First-principles data

The reaction OMe* + HfCl4 → Cl* + HfCl3(OMe) on OCH3-functionalized α-cristobalite SiO2(101) (4.9 groups nm⁻²) (in-plane cell area 1.63 nm², pressure of the gas 10 Pa) was studied in transition-state theory on HSE06-D3(BJ)//r²SCAN+rVV10 (remark: r2SCAN+rVV10 missed its lab check on sticking probabilities), where its log10 of the net rate per site in s⁻¹, ignoring competing reactions (150 °C) equals -7.0, its log10 of the net rate per site in s⁻¹, ignoring competing reactions (250 °C) equals -6.0, its log10 of the net rate per site in s⁻¹, ignoring competing reactions (350 °C) equals -5.3 and its log10 of the net rate per site in s⁻¹, ignoring competing reactions (450 °C) equals -4.8. Within rev-vdW-DF2//r²SCAN+rVV10, the reaction MoOCl4 → MoCl4* + O* (in which further bonds part too) on TiN(111) surface with 1 ML of F at the lattice positions of the next N layer (0.93 nm² of surface per supercell) (remark: r2SCAN+rVV10 missed its lab check on barriers; a structure isn't fully relaxed; its electronic state is in doubt; other bonds change too; the path was followed in a higher electronic state; the saddle may be that of another motion) is found to have a transition-state energy (relative to the separated reactants) of -0.12 eV and a largest barrier from a minimum on the path itself of 1.19 eV. The reaction Ru(tmm)(CO)3 → C7H5O3Ru* + H* (by C-H scission, on the surface's metal atoms; Ru(tmm)(CO)3 = tricarbonyl(trimethylenemethane)ruthenium) on W(110), with half a layer of O in threefold hollows (2×1) (1.13 nm² cell) was studied in r²SCAN+rVV10 (remark: not checked against measurements), where its reaction energy (from the separated reactants to the adsorbed products) equals -1.25 eV. The reaction CoCp2 → Co(C5H5)* + C5H5* (CoCp2 = bis(cyclopentadienyl)cobalt) at a full inhibitor layer of aniline (bound by aniline → C6H6N* + ½ H2; 2.0 per nm²), less one molecule per cell, on bare Co(0001) surface (1.47 nm² of surface per supercell) was studied in r²SCAN+rVV10 (remark: not checked against measurements; from a constrained structure, not a true saddle; the top may be a constrained point on the way into the layer), where its transition-state energy (relative to the separated reactants) equals -0.38 eV and its shift of the transition-state energy by the inhibitor (inhibited less uninhibited surface, each at its best site) equals 0.80 eV. Within transition-state theory on r²SCAN+rVV10, the reaction C8H17S* → C8H16 + SH* at a full inhibitor layer of 1-octanethiol (bound by OctSH → C8H17S* + ½ H2; 5.7 per nm²) on bare Ru(0001) surface (1.57 nm² of surface per supercell) (remark: this method missed its lab check on layers' densities and losses; with estimated vibrations) is found to have a Arrhenius activation energy of the forward reaction (250 °C) of 1.55 eV, a log10 of the prefactor of the forward reaction in s⁻¹ (250 °C) of 13.3, a log10 of the rate constant of the forward reaction in s⁻¹ (250 °C) of -1.6, a log10 of the reverse rate constant in s⁻¹ (250 °C) of 9.7, a Arrhenius activation energy of desorption of the gaseous product (250 °C) of 1.17 eV and a log10 of the prefactor of desorption of the gaseous product in s⁻¹ (250 °C) of 18.3. The reaction MoO2Cl2 → MoO2Cl* + Cl* on bare β-Mo2N(001) (1.44 nm² cell, gas at 10 Pa) was studied in transition-state theory on optB88-vdW//r²SCAN+rVV10 (remark: r2SCAN+rVV10 missed its lab check on sticking probabilities; its electronic state is in doubt; r2SCAN+rVV10's magnetism here may be an artefact; the product can fall back, so it assumes a further step that takes 1 s; the slab has a lower form), where its log10 of the net rate per site in s⁻¹, ignoring competing reactions (150 °C) equals -3.2, its log10 of the net rate per site in s⁻¹, ignoring competing reactions (250 °C) equals -2.5, its log10 of the net rate per site in s⁻¹, ignoring competing reactions (350 °C) equals -2.0 and its log10 of the net rate per site in s⁻¹, ignoring competing reactions (450 °C) equals -1.6. HfCl4 adsorbed on a full inhibitor layer of acetic acid (bound by AcOH → C2H3O2* + ½ H2; 5.2 per nm²), less one molecule per cell, on clean c-TaN(100), distorted (1.54 nm² of surface per supercell) was studied in rev-vdW-DF2//r²SCAN+rVV10 (remark: not checked against measurements; its electronic state is in doubt; the ideal slab's distortion is peculiar to this cell), where its molecular adsorption energy (negative if bound) equals -2.60 eV. Within transition-state theory on r²SCAN+rVV10, the reaction Hf(NO3)4 → Hf(NO3)3* + NO3* at a full inhibitor layer of (dimethylamino)trimethylsilane (bound by SiMe3(NMe2) + H* → SiC3H9* + C2H7N; 2.5 per nm²) on a-HfO2 (6.7 OH/nm²) (in-plane cell area 1.19 nm², pressure of the gas 10 Pa) (remark: not checked against measurements; from a constrained structure, not a true saddle; one patch of a glass that a learned potential made; the top may be a constrained point on the way into the layer; the top of the way in, as none of the reaction's own was located; with estimated vibrations) is found to have a Arrhenius activation energy of the reaction from the adsorbed state (250 °C) of 0.50 eV, a log10 of the prefactor of the reaction from the adsorbed state in s⁻¹ (250 °C) of 10.1, a log10 of the rate constant of the reaction from the adsorbed state in s⁻¹ (250 °C) of 5.3, a log10 of the reverse rate constant in s⁻¹ (250 °C) of 3.6 and a log10 of the forward rate per site in s⁻¹, ignoring the reverse reaction (250 °C) of -2.9.